DFT results

According to r²SCAN, Heusler Ni2TiGa (Fm-3m) (r2SCAN structure) (remark: the lattice has imaginary phonons at 295 K in one or more functionals) has a mean Fermi velocity of 3.18 ×10⁵ m/s.
At the PBE0-D3(BJ) level, the gas-phase reaction Hf(CF3)Cl3 → Hf(CF3)Cl2 + Cl shows a Hf-Cl distance to the leaving ligand in the reactant of 2.295 Å, a total Wiberg-Mayer bond order to the leaving ligand of 1.11, a relaxed force constant of the bond that breaks of 267 N/m, a Bader charge on the leaving ligand in the reactant of -0.60 e and an electronic dissociation energy to unrelaxed fragments of 541 kJ/mol.
According to RPBE at r²SCAN's lattice, F on O's site next to a vacancy of Si in alpha-quartz SiO2 (P3221) (charge -3, C1 symmetry, local vibrational mode: the only one found about its light atoms, mainly a stretch of Si-F, in a phonon gap) (remark: its lab check passed, but had no case like this; further local modes may be missing) has a harmonic wavenumber of 928 cm-1.
According to LAK + Boltzmann transport with a constant mean free path, LuPd2Ge (Pnma) (r2SCAN structure, axes c < b < a) (remark: not checked against measurements) has a transverse orbital magnetoresistance Δρ/ρ (averaged over three axes, with field times mean free path at 100 T nm) of 2.6 %, a transverse orbital magnetoresistance Δρ/ρ (averaged over three axes, with field times mean free path at 1000 T nm) of 67 %, a longitudinal orbital magnetoresistance Δρ/ρ (averaged over three axes, with field times mean free path at 100 T nm) of 1.3 % and a longitudinal orbital magnetoresistance Δρ/ρ (averaged over three axes, with field times mean free path at 1000 T nm) of 23 %.
According to r²SCAN, Ga on Al's site next to interstitial O in α-Al2O3 (R-3c) (charge 0) (remark: such values missed their lab check) has an initial-state O 1s binding-energy shift from the perfect crystal (one atom 1.2 Å from the defect's centre) of 1.52 eV, an initial-state O 1s binding-energy shift from the perfect crystal (one atom 1.3 Å from the defect's centre) of 1.56 eV, an initial-state O 1s binding-energy shift from the perfect crystal (one atom 1.9 Å from the defect's centre) of 0.01 eV, an initial-state O 1s binding-energy shift from the perfect crystal (one atom 2.0 Å from the defect's centre) of 0.44 eV, an initial-state O 1s binding-energy shift from the perfect crystal (one atom 2.2 Å from the defect's centre) of 0.11 eV and an initial-state O 1s binding-energy shift from the perfect crystal (one atom 2.6 Å from the defect's centre) of 0.10 eV.
According to ωB97X-D3(BJ), the bimolecular oxidative-addition reaction between CoCl₂(g) and HCl(g) producing CoHCl₃(g) has a Hirshfeld charge on the Co in the first reactant of 0.44 e, a Cl-H distance (reacting bond in the second reactant) of 1.28 Å, a Cl-H Mayer bond order (reacting bond in the second reactant) of 0.99 and a Hirshfeld charge on the Cl in the second reactant of -0.13 e.
At the harmonic transition-state theory on optB88-vdW//rev-vdW-DF2 level, the Langmuir–Hinshelwood step EtCp_ad + O_ad → cyclo[C(CHCH₃)CHCHCHCH]_ad + OH_ad on Ni(111) (remark: the same calculation in rev-vdW-DF2 missed its lab check on barriers; the barrier may be too low, as DFT didn't follow the whole path) shows a log10 of the forward rate constant in s⁻¹ (200 °C, per site at unit coverages) of 3.9, a log10 of the forward rate constant in s⁻¹ (300 °C, per site at unit coverages) of 5.4, a log10 of the forward rate constant in s⁻¹ (400 °C, per site at unit coverages) of 6.6 and a log10 of the backward rate constant in s⁻¹ (300 °C, per site at unit coverages) of 4.7.
According to r²SCAN on HSE06 geometries, a substitutional nitrogen impurity at the oxygen site (NO) in IGZO (P2/m, monoclinic) (Ga and Zn ordered in rows, charge 0, spin 1/2, on the O site with 2 Ga and 2 Zn at a mean 2.03 Å, about Cs symmetry, nucleus: Ga with 4 O at 1.87 to 2.20 Å and 1 N at 1.92 Å, 1.92 Å from the atom with the most spin, mean of 2 alike) (remark: the isotropic part lacks core polarization; in a test radical the isotropic part was over 25% off the all-electron value) has an isotropic ⁶⁹Ga hyperfine coupling a of -126 MHz and an axial ⁶⁹Ga hyperfine coupling b (A∥ = a + 2b) of 1.69 MHz.
At the LAK on r²SCAN geometries level, an O atom (neighbours Ga at 1.84 Å (which has 3 O), Ga at 1.85 Å (4 O), Zn at 2.05 Å (5 O); 3.24 Å from the defect) at an O vacancy (charge +1; the missing O was bonded to 2 Ga and 1 Zn; nearest metals Ga at 1.8 Å, Zn at 2.0 Å, Ga at 2.7 Å, Ga at 3.2 Å and Ga at 3.7 Å) in amorphous GaZnO_x (Ga/Zn = 5/1) (remark: not checked against measurements; a learned potential made the glass; this form is never the stable one in HSE06) shows an isotropic ¹⁷O hyperfine coupling of -39.8 MHz, a principal ¹⁷O hyperfine value (smallest in size) of -30.9 MHz, a principal ¹⁷O hyperfine value (middle in size) of -31.1 MHz and a principal ¹⁷O hyperfine value (largest in size) of -57.5 MHz.
According to r²SCAN, heavily doped SiGe (F-43m) with 3.12% substitution of Si by P ([P] = 7.3×10²⁰ cm⁻³) (non-SOC calculation, ordered alloy host at its undoped r2SCAN lattice constants, periodic neutral impurity array) (remark: not checked against measurements) has a dopant scattering potential for electrons (rms matrix element times cell volume, between states 0.57 Å⁻¹ apart and 0.04 eV from the band edge) of 8 eV Å³.
According to CCSD(T) with measured sublimation enthalpies, the reaction Ru(CH2CHCH2)2(cod)(g) + 3/2 (CH3)3CNH2(g) → Ru(s) + 37/6 CH3CHCH2(g) + 3/2 HCN(g) (cod: 1,5-cyclooctadiene) has a reaction enthalpy at 298 K of 3.04 eV.
At the r²SCAN+rVV10 level, adsorbed TiCl₄ on the hydroxylated (1̄11) surface of monoclinic HfO₂, with 2.3 terminal and 2.3 bridging OH groups per nm² (molecularly adsorbed at 0.76 per nm²) (remark: a bond of the surface opens) shows a shortest bond from adsorbate Cl to surface Hf of 2.60 Å, a shortest bond from adsorbate Ti to surface O of 1.75 Å, a shortest hydrogen bond (O-H···Cl, from the surface's H to the acceptor) of 2.49 Å and a largest change in Ti-Cl bond length on adsorption of 0.340 Å.
According to r²SCAN molecular dynamics, the recoil ejection of SiBr from the surface of Si(111) with an on-top H monolayer (one per top Si) in which Br replaces H at an areal density of 5.2 nm⁻² (16.42 eV of recoil energy imparted along the outward normal to the entire SiBr moiety, attached via 3 Si–Si bonds with its Si lying 2.23 Å beneath the topmost atom, 1.15 nm² simulation cell, 0 K, single run) has a greatest force pulling the SiBr back of 4.57 eV/Å, a rise of the SiBr at the greatest force of 1.12 Å, an angle of its flight from the normal (as the Si comes clear) of 5 degrees, a kinetic energy of its lateral motion (as the Si comes clear) of 0.00 eV, a kinetic energy of the slab (as the Si comes clear) of 1.26 eV and a largest displacement in the slab (as the Si comes clear) of 0.17 Å.
According to HSE06 on r²SCAN+rVV10 geometries, antipolar orthorhombic Pbca Hf₀.₇₅Zr₀.₂₅O₂ (zero stress, one Hf₂₄Zr₈O₆₄ special quasirandom structure (SQS)) (remark: not checked against measurements) has an energy relative to the polar Pca21 phase of -12.0 meV per formula unit.
According to HSE06 + Boltzmann transport with a constant mean free path, TaNiP (Pnma, orthorhombic) (structure optimized with r2SCAN, axes chosen so that c > a > b) (remark: the same calculation in r2SCAN missed its lab check) has an apparent carrier density from the size of the mean Hall coefficient at 295 K of 0.368 ×10²² cm⁻³ and a Hall mobility at 295 K per nm of mean free path of 3.66 cm²/(V s).
At the r²SCAN level, an O atom (bonded to 2 In and 2 Zn; 2.86 Å from the defect) at an O vacancy holding one H (charge -1; as H on metal; the missing O was bonded to 2 In and 1 Ga; nearest metals In at 1.9 Å, In at 2.1 Å, Ga at 2.9 Å, In at 3.1 Å and Ga at 3.2 Å) in amorphous In-Ga-Zn oxide (In:Ga:Zn = 4:2:3) (remark: such values missed their lab check; a learned potential made the glass; it may ionize in a larger cell; metals trap two of the electrons, and in HSE06 such forms are almost never as stable as charge +1; includes a lasting rearrangement of the glass) shows a quadrupole coupling C_Q of ¹⁷O of -3.00 MHz and a field-gradient asymmetry η of 0.15.
According to r²SCAN, an O atom (bonded to 1 In, 1 Ga and 1 Zn; 2.69 Å from the defect) at an O vacancy (charge +2; the missing O was bonded to 3 In; nearest metals In at 2.3 Å, In at 2.5 Å, In at 2.7 Å, Ga at 3.3 Å and Ga at 3.9 Å) in a-InGaZnO (In:Ga:Zn = 1:2:1) (remark: such values missed their lab check; a learned potential made the glass) has a quadrupole coupling C_Q of ¹⁷O of 5.73 MHz and a field-gradient asymmetry η of 0.18.
According to PBE0-D3(BJ), the gas-phase reaction Zn(iPr)2 + NH3 → Zn(iPr)(NH2) + C3H8 (remark: not checked against measurements; the barrier from the reactants' complex may be much higher) has an activation enthalpy at 298 K (one step, from separated reactants) of 97.5 kJ/mol and an activation entropy at 298 K and 1 bar (one step, from separated reactants) of -150 J/(mol K).
At the RPBE ΔSCF on r²SCAN+rVV10 geometries level, a surface Ir atom (bonded to 9 Ir, and to P of the adsorbate; 0.1 Å above the adsorbate-free surface's top heavy atom) beside reacted PH3 (split into PH2 (on Ir) and H (on Ir)) on bare Ir(111) (coverage 0.98 per nm²) (remark: its lab check passed, but had no case like this; other products may be lower) shows a core-level Ir 4f7/2 binding energy (from the Fermi level, calibrated to one measured line) of 60.63 eV and a core-level Ir 4f7/2 binding-energy shift (relative to the substrate's own line) of -0.18 eV.
According to ωB97X-D3(BJ), gaseous ZrCp(NMe2) (name: (cyclopentadienyl)(dimethylamido)zirconium) has a Hirshfeld charge on the Zr atom of 0.32 e, a Hirshfeld charge on the cyclopentadienyl ligand of -0.14 e, a Hirshfeld charge on the dimethylamido ligand of -0.18 e, a Hirshfeld spin population on the Zr atom of 1.67, a Hirshfeld spin population on the cyclopentadienyl ligand of 0.24 and a Hirshfeld spin population on the dimethylamido ligand of 0.10.
According to r²SCAN+rVV10, one bromine atom on free-standing single-layer hexagonal BN containing a single boron vacancy (at the penetration transition state) has a harmonic wavenumber of the guest with the sheet held still (highest mode) of 300 cm-1 and a harmonic wavenumber of the guest with the sheet held still (2nd highest mode) of 223 cm-1.
According to ωB97M-V/SMD//B3LYP-D4 with no outer waters, [ReO₂Cl₂(OH)(H₂O)](aq) (singlet state, distorted octahedral geometry) has a lowest Wiberg bond order from Re to Cl of 0.49, a highest Wiberg bond order from Re to Cl of 0.68, a lowest Wiberg bond order from Re to oxo of 1.71, a highest Wiberg bond order from Re to oxo of 1.75, a Wiberg bond order from Re to hydroxide of 0.83 and a Wiberg bond order from Re to water of 0.20.
According to binary-encounter-Bethe (BEB) theory on Hartree-Fock orbitals with an ωB97M-V threshold, gaseous FeCl2(CO)2 (name: dicarbonyldichloroiron) (remark: not checked against measurements; Hartree-Fock's electronic state may differ from DFT's) has a total electron-impact ionization cross section at 70 eV of 14.0 Å², a total electron-impact ionization cross section at 100 eV of 13.9 Å², a total electron-impact ionization cross section at 200 eV of 11.6 Å², a total electron-impact ionization cross section at 500 eV of 7.16 Å² and a total electron-impact ionization cross section at 1000 eV of 4.45 Å².
At the rev-vdW-DF2 level, the transition state for diffusion of N into the Si-terminated tetragonal MoSi2(112) surface (the most weakly bound atom of an adsorbed layer of 4.8 N atoms/nm² (4 per cell), with the others left on the surface, between its most stable site up to 2.15 Å deep and that 2.15 to 4.3 Å deep) shows a vibrational frequency of N in the fixed host (lower of two modes across the path) of 566 cm⁻¹ and a vibrational frequency of N in the fixed host (higher of two modes across the path) of 622 cm⁻¹.
At the HSE06 on r²SCAN geometries level, an In atom (bonded to 5 O; to 6 O without the defect; 2.38 Å from the defect) at an O vacancy (charge +2; the missing O was bonded to 1 In and 3 Zn; nearest metals Zn at 2.0 Å, Zn at 2.2 Å, In at 2.4 Å, Zn at 2.7 Å and Zn at 3.3 Å) in amorphous InZnO_x (In/Zn = 1/2) (remark: such values missed their lab check, which had only other elements; a learned potential made the glass; includes a lasting rearrangement of the glass) shows a quadrupole coupling C_Q of ¹¹⁵In of 307 MHz.
According to DD-PBE0 on HSE06 geometries, a gallium monovacancy neighboring a substitutional iron impurity at the gallium site (VGa–FeGa) in wurtzite gallium(III) nitride (charge -2, spin 3, about C1 symmetry, nucleus: N with 1 Fe at 1.84 Å and 2 Ga at 1.86 to 1.87 Å, 1.84 Å from the atom with the most spin) has an isotropic ¹⁴N hyperfine coupling a of 5.74 MHz, an axial ¹⁴N hyperfine coupling b (A∥ = a + 2b) of 1.23 MHz and a net spin on the atom (in its Voronoi cell) of 0.361 electrons.
At the HSE06 (partly with r²SCAN force constants) + T-matrix and Boltzmann transport level, Al on C's site in 4H-SiC (P63mc) (4H polytype, hexagonal (h) C site, charge +1, 2 unpaired electrons, no free-carrier scattering, 1e20 defects/cm³, 300 K, relaxation-time approximation) (remark: the same calculation in r2SCAN missed its lab check on dopants that give free carriers; the defect's scattering is probably a little low; leaves out scattering by the defect's spin or reorientation; from a small supercell, whose images affect the defect strongly) shows a phonon frequency (below which 50% of the heat is carried) of 2.4 THz and a phonon mean free path (below which 50% of the heat is carried) of 1900 nm.
At the scalar-relativistic MP2 level, a two-atom system of uncharged P and V in free space (lowest-energy state found, zero impact parameter, as a function of c.m. collision energy) (remark: not checked against measurements) shows a distance of closest approach (at 3000 eV) of 0.2954 Å.
At the rev-vdW-DF2 level, SiCl₃I on Si-precovered (8.8 nm⁻²), Si-terminated C54-TiSi₂(111) (slab cell with a surface area of 1.36 nm²) shows a longest Cl-Si bond length within the adsorbate of 2.05 Å and a Si-I bond length within the adsorbate of 2.44 Å.
According to r²SCAN on HSE06 geometries, a substitutional sodium impurity at the gallium site (NaGa) in beta-gallium(III) oxide (charge -1, spin 1/2, on the Ga site with 6 O at a mean 2.00 Å, about C1 symmetry, nucleus: Ga with 6 O at 1.94 to 2.07 Å, 4.45 Å from the atom with the most spin) has a quadrupole coupling eQVzz/h of ⁶⁹Ga of 11.9 MHz and a net spin on the atom (in its Voronoi cell) of 0.001 electrons.
According to rev-vdW-DF2//r²SCAN+rVV10, the reaction O-H* + HfCl4 → O-HfCl3* + HCl at a full inhibitor layer of butylphosphonic acid (bound by BuPO3H2 + OH* → PC4H10O3* + H2O; 3.4 per nm²), less one molecule per cell, on amorphous TiO₂ with 4.1×10¹⁴ OH/cm² (in-plane cell area 1.46 nm²) (remark: not checked against measurements; from a constrained structure, not a true saddle; one patch of a glass that a learned potential made; the products lie above the transition state; the reference layer relaxed to a lower form) has a transition-state energy (relative to the separated reactants) of 0.67 eV and a shift of the transition-state energy by the inhibitor (inhibited less uninhibited surface, each at its best site) of 1.84 eV.
According to r²SCAN, a Zn atom (bonded to 4 O; 3.41 Å from the defect) at an O vacancy holding two H (charge +2; as one H on metal and a hydroxyl; the missing O was bonded to 1 In and 3 Zn; nearest metals Zn at 1.9 Å, Zn at 1.9 Å, In at 2.4 Å, Zn at 2.5 Å and Zn at 3.0 Å) in amorphous InZnO_x (In/Zn = 1/3) (remark: such values missed their lab check; a learned potential made the glass) has a quadrupole coupling C_Q of ⁶⁷Zn of -11.6 MHz and a field-gradient asymmetry η of 0.08.